DFT results

[DFT (LDA)] Al₆RhGe₂(101̄0) slab (P6̄2m), film 5.8 angstroms in thickness (remark: doubtful: it includes the strain energy of another functional's geometry): surface energy = 0.97 J/m²